Calculations on Rb3Na3Gd2Br12 [P1] with r2SCAN+rVV10 yield a first-step Na extraction capacity of 50 mAh/g and a gravimetric sodium storage capacity in the initial reduction step of 17 mAh/g.